Calculated properties

* HfMoZr$_2$S$_8$ (space group C2/m): MACE-MPA-0 (machine-learned potential) lowest ω$_{opt}$(Γ) (< 0 if imaginary) 12.87 cm^-1
* BeGa$_2$O$_4$ (space group P2$_1$/m), +3.6% biaxial strain in the (001) plane, other dimensions held: GFN1-xTB (tight binding) lowest ω$_{opt}$(Γ) (< 0 if imaginary) 82.21 cm^-1